DFT results

At the r²SCAN molecular dynamics level, one impact of a neutral 42 eV Ar atom on graphite(0001) (incident along the normal, on a line that passes 0.70 Å from C at the top and 0.72 Å from C at the top, slab at 0 K) (remark: not checked against measurements; one trajectory, not a mean) shows a final count N_broken of broken slab bonds of 0.00.